Relaxed structures from a DFT study of Ni on In's site at the P core of the Lomer edge dislocation in InP (F-43m)

They can include metastable forms and reference structures, such as a clean host or a free molecule. Learned potentials proposed many of the starting structures, and made any amorphous part.

The defect in the dipole's cell (In279NiP280, charge -2, net moment 1 μB), relaxed in r2SCAN:
560
Lattice="20.6708 -20.9767 -2.0937 20.6722 20.9767 2.0832 0 0 16.707" pbc="T T T"
In 20.694 -18.76 -0.006
P 22.857 -17.257 -0.006
P 18.721 -17.208 -0.005
In 21.255 -12.772 -0.006
In 25.393 -12.799 -0.007
In 17.193 -12.652 -0.006
In 13.101 -12.49 -0.031
P 23.343 -11.26 -0.007
P 27.552 -11.344 -0.008
P 19.272 -11.205 -0.005
P 11.015 -11.102 -0.006
P 15.203 -11.122 -0.012
In 8.95 -6.922 -0.002
In 13.091 -6.921 -0.005
In 17.185 -6.838 -0.003
In 21.203 -6.74 -0.005
In 25.368 -6.722 -0.008
In 29.586 -6.636 -0.008
In 33.796 -6.639 -0.009
P 11.021 -5.536 -0.003
P 6.933 -5.434 -0.002
P 15.109 -5.436 -0.003
P 19.123 -5.233 -0.005
P 23.238 -5.226 -0.006
P 27.422 -5.161 -0.012
P 35.97 -5.174 -0.009
P 31.693 -5.05 -0.011
In 9.653 -1.225 -0.013
In 12.393 -1.226 0.007
In 1.565 -0.765 -0.001
In 5.724 -0.846 0
In 16.324 -0.846 -0.006
In 20.485 -0.762 -0.007
In 24.705 -0.717 -0.012
In 38.691 -0.729 -0.013
In 34.379 -0.62 -0.014
In 29.046 -0.52 -0.023
In 29.923 2.714 1.968
In 33.444 2.751 2.046
P 20.228 -20.208 2.083
In 23.119 -15.781 2.082
In 18.993 -15.742 2.082
P 25.278 -14.309 2.082
P 21.106 -14.248 2.083
P 17.107 -14.084 2.084
In 19.29 -9.758 2.084
In 23.364 -9.754 2.082
In 27.549 -9.79 2.081
In 11.02 -9.703 2.082
In 15.204 -9.714 2.075
P 8.922 -8.326 2.086
P 13.117 -8.327 2.084
P 17.258 -8.266 2.082
P 25.452 -8.25 2.08
P 21.309 -8.221 2.083
P 29.622 -8.201 2.079
In 11.022 -4.13 2.086
In 7.064 -4.018 2.086
In 14.982 -4.018 2.086
In 18.902 -3.767 2.084
In 23.029 -3.733 2.082
In 36.113 -3.654 2.078
In 27.291 -3.63 2.07
In 31.681 -3.49 2.08
P 9.073 -2.577 2.078
P 12.972 -2.578 2.094
P 5.255 -2.279 2.088
P 16.791 -2.281 2.083
P 20.884 -2.223 2.082
P 25.054 -2.203 2.077
P 38.338 -2.207 2.077
P 29.384 -2.079 2.056
P 34.019 -2.114 2.076
In 8.504 2.011 2.086
In 13.545 2.009 2.086
In 4.208 2.184 2.088
In 17.842 2.184 2.084
In 22.03 2.219 2.081
In 26.133 2.261 2.067
In 37.265 2.254 2.073
P 11.022 3.211 2.086
P 6.458 3.614 2.086
P 15.588 3.613 2.085
P 19.861 3.719 2.083
P 23.997 3.772 2.079
P 27.834 4.077 2.058
P 35.559 4.07 2.076
P 31.675 4.472 2.059
In 8.943 8.015 2.086
In 13.102 8.014 2.085
In 17.325 8.174 2.084
In 21.464 8.201 2.082
In 25.528 8.306 2.065
In 29.585 8.502 2.064
P 11.023 9.61 2.085
P 15.164 9.63 2.084
P 19.375 9.714 2.084
P 23.449 9.764 2.079
P 27.491 9.873 2.08
In 25.529 14.14 2.081
In 17.354 14.244 2.085
In 21.516 14.233 2.084
P 19.48 15.749 2.084
P 23.592 15.747 2.083
P 30.577 1.4 4.145
In 27.708 5.487 4.148
In 20.695 -18.761 4.172
P 22.857 -17.258 4.171
P 18.723 -17.208 4.172
In 21.258 -12.771 4.172
In 25.394 -12.799 4.17
In 17.197 -12.652 4.173
In 13.12 -12.463 4.174
P 23.345 -11.258 4.171
P 27.553 -11.344 4.169
P 19.275 -11.205 4.173
P 11.018 -11.098 4.174
P 15.221 -11.104 4.173
In 8.951 -6.924 4.175
In 13.092 -6.924 4.173
In 17.181 -6.845 4.173
In 21.203 -6.74 4.171
In 25.367 -6.723 4.167
In 29.584 -6.641 4.168
In 33.8 -6.645 4.168
P 11.022 -5.538 4.174
P 6.934 -5.435 4.174
P 15.11 -5.437 4.174
P 19.119 -5.237 4.171
P 23.238 -5.225 4.171
P 27.422 -5.161 4.161
P 35.971 -5.174 4.167
P 31.695 -5.058 4.165
In 9.654 -1.224 4.164
In 12.394 -1.225 4.184
In 1.563 -0.766 4.176
In 5.723 -0.846 4.176
In 16.326 -0.847 4.171
In 20.488 -0.766 4.17
In 24.708 -0.729 4.166
In 38.69 -0.732 4.165
In 28.999 -0.634 4.164
In 34.397 -0.639 4.164
P 7.936 0.619 4.173
P 14.111 0.617 4.175
P 3.753 0.737 4.176
P 18.295 0.736 4.172
P 22.493 0.768 4.17
P 26.713 0.832 4.167
P 36.682 0.829 4.166
P 32.807 1.386 4.164
In 11.023 4.808 4.174
In 6.652 5.107 4.175
In 15.395 5.106 4.173
In 19.601 5.193 4.171
In 23.726 5.231 4.167
In 35.675 5.5 4.162
In 31.683 5.802 4.15
P 8.92 6.447 4.174
P 13.126 6.446 4.174
P 17.439 6.666 4.173
P 21.612 6.727 4.172
P 25.61 6.892 4.167
P 29.589 7.134 4.168
P 33.785 7.129 4.165
In 11.022 11.177 4.174
In 15.167 11.183 4.173
In 19.355 11.216 4.172
In 23.428 11.211 4.167
In 27.501 11.272 4.167
P 17.266 12.721 4.173
P 25.448 12.72 4.17
P 13.095 12.774 4.172
P 21.409 12.752 4.171
In 19.695 17.238 4.172
In 23.817 17.211 4.171
P 21.834 18.755 4.171
P 20.228 -20.208 6.26
In 23.119 -15.782 6.26
In 18.993 -15.742 6.262
P 25.278 -14.309 6.258
P 21.106 -14.248 6.26
P 17.107 -14.084 6.262
In 19.29 -9.758 6.261
In 23.365 -9.753 6.259
In 27.549 -9.79 6.258
In 11.02 -9.703 6.267
In 15.204 -9.714 6.271
P 8.922 -8.326 6.264
P 13.118 -8.327 6.263
P 17.259 -8.266 6.265
P 21.309 -8.221 6.26
P 25.454 -8.247 6.259
P 29.621 -8.201 6.258
In 11.022 -4.13 6.262
In 7.065 -4.018 6.262
In 14.982 -4.018 6.262
In 18.901 -3.768 6.259
In 23.027 -3.735 6.259
In 27.276 -3.653 6.258
In 36.114 -3.658 6.256
In 31.688 -3.506 6.257
P 9.073 -2.576 6.254
P 12.972 -2.579 6.27
P 5.255 -2.28 6.265
P 16.791 -2.282 6.26
P 20.884 -2.224 6.259
P 25.054 -2.205 6.259
P 38.338 -2.207 6.255
P 29.374 -2.11 6.258
P 34.017 -2.114 6.256
In 8.504 2.011 6.262
In 13.546 2.009 6.263
In 4.208 2.183 6.265
In 17.843 2.182 6.26
In 22.028 2.214 6.26
In 26.125 2.249 6.259
In 37.271 2.251 6.256
In 29.919 2.748 6.257
In 33.458 2.756 6.258
P 11.023 3.21 6.262
P 6.458 3.614 6.263
P 15.59 3.613 6.262
P 19.863 3.718 6.26
P 23.998 3.768 6.26
P 27.819 4.078 6.258
P 35.569 4.073 6.257
P 31.689 4.475 6.258
In 8.944 8.015 6.263
In 13.102 8.014 6.262
In 17.323 8.175 6.261
In 21.461 8.201 6.26
In 25.518 8.318 6.259
In 29.584 8.514 6.259
P 11.023 9.61 6.262
P 15.163 9.63 6.261
P 19.373 9.714 6.261
P 23.441 9.771 6.259
P 27.487 9.876 6.259
In 25.53 14.139 6.258
In 17.356 14.243 6.261
In 21.518 14.23 6.26
P 19.482 15.748 6.26
P 23.592 15.747 6.26
In 20.694 -18.76 8.349
P 22.857 -17.258 8.348
P 18.721 -17.208 8.349
In 21.255 -12.772 8.349
In 25.393 -12.799 8.347
P 23.343 -11.259 8.347
P 27.552 -11.344 8.347
P 19.272 -11.205 8.35
In 21.204 -6.74 8.348
In 25.368 -6.723 8.35
In 29.584 -6.641 8.347
In 33.8 -6.645 8.346
P 19.124 -5.232 8.349
P 23.239 -5.225 8.348
P 35.971 -5.174 8.345
P 31.694 -5.057 8.349
In 9.654 -1.225 8.341
In 16.326 -0.847 8.349
In 20.488 -0.766 8.35
In 38.69 -0.733 8.345
In 34.397 -0.639 8.348
P 18.295 0.736 8.349
P 22.493 0.767 8.349
P 36.683 0.829 8.345
In 19.601 5.193 8.35
P 17.439 6.666 8.35
P 21.612 6.727 8.348
P 25.61 6.892 8.35
P 29.589 7.133 8.348
P 33.785 7.129 8.349
In 19.356 11.216 8.35
P 17.267 12.72 8.35
P 25.448 12.72 8.347
P 21.409 12.752 8.349
In 19.696 17.238 8.348
In 23.817 17.21 8.348
P 21.834 18.755 8.348
In 17.193 -12.652 8.352
In 13.1 -12.491 8.378
P 11.015 -11.102 8.354
P 15.203 -11.122 8.359
In 8.951 -6.922 8.352
In 13.091 -6.921 8.351
In 17.186 -6.838 8.35
P 11.021 -5.536 8.351
P 6.933 -5.434 8.351
P 15.11 -5.436 8.351
P 27.423 -5.161 8.355
In 12.394 -1.226 8.36
In 1.563 -0.766 8.354
In 5.723 -0.846 8.353
In 24.708 -0.729 8.352
In 28.999 -0.634 8.352
P 7.936 0.618 8.35
P 14.111 0.616 8.351
P 3.753 0.737 8.353
P 26.713 0.833 8.351
P 30.576 1.399 8.369
P 32.807 1.386 8.353
In 11.023 4.807 8.351
In 6.652 5.107 8.351
In 15.395 5.106 8.351
In 23.726 5.231 8.352
In 27.708 5.487 8.368
In 35.675 5.499 8.352
In 31.683 5.801 8.366
P 8.92 6.447 8.351
P 13.126 6.446 8.351
In 11.022 11.176 8.351
In 15.167 11.182 8.351
In 23.428 11.211 8.351
In 27.501 11.272 8.351
P 13.095 12.772 8.351
P 20.23 -20.208 10.437
In 23.116 -15.782 10.437
In 18.987 -15.743 10.439
P 25.276 -14.31 10.435
P 21.102 -14.249 10.437
P 17.1 -14.084 10.439
In 19.291 -9.757 10.438
In 23.365 -9.754 10.436
In 27.55 -9.79 10.435
In 11.017 -9.702 10.443
In 15.207 -9.706 10.438
P 8.921 -8.325 10.44
P 13.116 -8.326 10.438
P 17.262 -8.261 10.438
P 25.453 -8.25 10.437
P 21.31 -8.221 10.436
P 29.622 -8.201 10.436
In 11.022 -4.129 10.44
In 7.064 -4.018 10.44
In 14.982 -4.017 10.439
In 18.903 -3.766 10.438
In 23.029 -3.733 10.437
In 36.113 -3.654 10.434
In 27.291 -3.63 10.447
In 31.681 -3.49 10.435
P 9.072 -2.576 10.431
P 12.972 -2.578 10.447
P 5.255 -2.279 10.442
P 16.791 -2.281 10.438
P 20.885 -2.222 10.439
P 25.054 -2.203 10.441
P 38.338 -2.207 10.434
P 34.019 -2.114 10.436
In 8.504 2.01 10.439
In 13.545 2.009 10.439
In 4.208 2.184 10.441
In 17.842 2.184 10.437
In 22.03 2.218 10.438
In 37.265 2.254 10.439
P 11.022 3.211 10.439
P 6.458 3.614 10.44
P 15.588 3.613 10.439
P 19.861 3.719 10.438
P 23.996 3.772 10.44
P 35.558 4.069 10.438
In 8.943 8.015 10.44
In 13.102 8.014 10.439
In 17.325 8.174 10.439
In 21.464 8.201 10.438
P 11.023 9.61 10.44
P 15.164 9.63 10.439
P 19.375 9.714 10.438
P 23.449 9.764 10.439
P 27.491 9.872 10.437
In 25.529 14.14 10.436
In 17.356 14.243 10.438
In 21.516 14.233 10.437
P 19.48 15.75 10.437
P 23.592 15.747 10.436
P 29.384 -2.079 10.459
In 26.132 2.262 10.45
In 29.922 2.711 10.545
In 33.443 2.749 10.472
P 27.833 4.077 10.458
P 31.674 4.47 10.456
In 25.528 8.306 10.452
In 29.586 8.502 10.452
In 20.682 -18.758 12.525
P 22.85 -17.258 12.524
P 18.704 -17.209 12.525
In 21.256 -12.772 12.525
In 25.394 -12.799 12.524
In 17.196 -12.652 12.526
In 13.117 -12.47 12.527
P 23.344 -11.26 12.524
P 27.553 -11.344 12.524
P 19.274 -11.205 12.526
P 11.014 -11.102 12.528
P 15.217 -11.108 12.527
In 8.95 -6.922 12.529
In 13.091 -6.922 12.527
In 17.184 -6.839 12.527
In 21.203 -6.74 12.525
In 25.368 -6.722 12.525
In 29.586 -6.636 12.523
In 33.796 -6.639 12.523
P 11.02 -5.536 12.528
P 6.933 -5.434 12.528
P 15.109 -5.436 12.528
P 19.122 -5.233 12.525
P 23.238 -5.225 12.524
P 27.422 -5.161 12.528
P 35.97 -5.174 12.522
P 31.693 -5.05 12.525
In 9.653 -1.225 12.518
In 12.393 -1.225 12.538
In 1.565 -0.765 12.531
In 5.724 -0.846 12.531
In 16.324 -0.846 12.526
In 20.485 -0.762 12.528
In 24.704 -0.717 12.531
In 38.691 -0.729 12.524
In 34.379 -0.62 12.527
In 29.047 -0.52 12.536
P 7.936 0.619 12.527
P 14.11 0.617 12.528
P 3.754 0.738 12.53
P 18.292 0.737 12.525
P 22.487 0.769 12.525
P 26.696 0.833 12.526
P 36.685 0.826 12.522
P 32.762 1.364 12.529
In 11.023 4.807 12.528
In 6.651 5.107 12.528
In 15.397 5.106 12.528
In 19.606 5.193 12.529
In 23.736 5.238 12.535
In 35.668 5.5 12.531
P 8.919 6.446 12.528
P 13.126 6.445 12.528
P 17.441 6.665 12.527
P 21.615 6.728 12.525
P 25.636 6.875 12.535
P 29.582 7.113 12.526
P 33.743 7.087 12.546
In 11.022 11.177 12.528
In 15.166 11.183 12.527
In 19.355 11.216 12.526
In 23.426 11.214 12.524
In 27.501 11.271 12.527
P 17.266 12.721 12.526
P 25.448 12.72 12.523
P 13.094 12.774 12.529
P 21.407 12.754 12.524
In 19.695 17.238 12.526
In 23.817 17.21 12.525
P 21.834 18.755 12.526
In 27.722 5.423 12.625
In 31.648 5.721 12.623
P 30.52 1.557 12.756
P 20.23 -20.208 14.614
In 23.116 -15.782 14.612
In 18.986 -15.743 14.612
P 25.276 -14.31 14.612
P 21.102 -14.249 14.613
P 17.1 -14.084 14.614
In 19.291 -9.757 14.614
In 23.365 -9.754 14.612
In 27.55 -9.789 14.611
In 11.017 -9.702 14.613
In 15.207 -9.706 14.615
P 8.92 -8.325 14.617
P 13.116 -8.326 14.615
P 17.262 -8.261 14.616
P 21.31 -8.221 14.613
P 25.453 -8.25 14.612
P 29.622 -8.2 14.611
In 11.022 -4.129 14.616
In 7.064 -4.018 14.616
In 14.981 -4.018 14.616
In 18.902 -3.767 14.614
In 23.029 -3.733 14.613
In 36.108 -3.652 14.61
In 27.295 -3.623 14.612
In 31.664 -3.477 14.611
P 9.072 -2.576 14.608
P 12.972 -2.578 14.624
P 5.255 -2.279 14.619
P 16.79 -2.281 14.614
P 20.883 -2.224 14.614
P 25.052 -2.205 14.613
P 38.338 -2.21 14.609
P 29.372 -2.071 14.611
P 34.015 -2.114 14.61
In 8.503 2.011 14.616
In 13.55 2.01 14.616
In 4.203 2.185 14.618
In 17.856 2.187 14.614
In 22.072 2.228 14.614
In 26.256 2.321 14.612
In 37.237 2.263 14.609
Ni 29.921 2.641 14.613
In 33.381 2.759 14.612
P 11.023 3.21 14.616
P 6.456 3.614 14.617
P 15.596 3.612 14.616
P 19.883 3.716 14.614
P 24.051 3.775 14.613
P 28.143 3.935 14.611
P 35.516 4.066 14.61
P 31.421 4.251 14.611
In 8.943 8.015 14.616
In 13.101 8.014 14.616
In 17.323 8.175 14.615
In 21.461 8.202 14.614
In 25.514 8.314 14.612
In 29.583 8.497 14.612
P 11.022 9.61 14.616
P 15.163 9.63 14.616
P 19.372 9.715 14.614
P 23.441 9.772 14.613
P 27.488 9.872 14.612
In 25.529 14.139 14.612
In 17.355 14.244 14.615
In 21.516 14.232 14.613
P 19.48 15.749 14.614
P 23.592 15.747 14.613
P 30.522 1.556 16.467
In 27.722 5.423 16.598
In 31.649 5.723 16.599
P 7.937 0.619 16.704
P 14.11 0.617 16.705
P 3.754 0.737 16.707
P 18.293 0.737 16.703
P 22.487 0.768 16.702
P 26.696 0.833 16.698
P 36.684 0.826 16.696
P 32.764 1.365 16.695
In 11.023 4.807 16.704
In 6.651 5.107 16.705
In 15.397 5.106 16.703
In 19.606 5.193 16.699
In 23.736 5.238 16.691
In 35.667 5.5 16.689
P 8.919 6.446 16.705
P 13.126 6.445 16.704
P 17.441 6.665 16.703
P 21.615 6.728 16.702
P 25.636 6.875 16.689
P 29.582 7.112 16.698
P 33.743 7.088 16.675
In 11.021 11.178 16.704
In 15.166 11.184 16.704
In 19.354 11.217 16.703
In 23.425 11.214 16.701
In 27.5 11.271 16.698
P 17.266 12.721 16.703
P 25.448 12.72 16.701
P 13.094 12.775 16.704
P 21.406 12.754 16.703
In 19.695 17.237 16.702
In 23.817 17.21 16.702
P 21.834 18.755 16.702
